* Ti(0001) with a terrace I density of 0.8 per nm², etch step *TiI2 + *I → TiI3(g) (the Ti is an adatom, and takes I from the terrace), 1.19 nm² surface cell: RPBE//r²SCAN+rVV10 (remark: not checked against measurements; its electronic state is in doubt; r2SCAN+rVV10's magnetism here may be an artefact) surface reaction energy before product desorption 0.12 eV